Calculated properties

CaY3Au4 (space group No. 166)
functional: r2SCAN
remark: metallic, and in good metals electrons carry most of the heat
B/G ratio: 2.78
longitudinal sound velocity: 3.54 km s⁻¹
transverse sound velocity: 1.74 km s⁻¹
average speed of sound: 1.96 km s⁻¹
characteristic Debye temperature Θ: 205 K
amorphous limit of the lattice thermal conductivity: 0.48 W/m-K

AgNi2TeO6 (space group No. 1)
functional: r²SCAN+U
B/G ratio: 2.83
longitudinal sound velocity: 5.87 km s⁻¹
transverse sound velocity: 2.88 km s⁻¹
average speed of sound: 3.23 km s⁻¹
characteristic Debye temperature Θ: 428 K
amorphous limit of the lattice thermal conductivity: 1.3 W/m-K